Crystal & Space group & Functional & Computed bandgap energy [eV] \\
\hline
cubic Cs$_{3}$SF & Pm$\bar{3}$m & HSE & 2.9 \\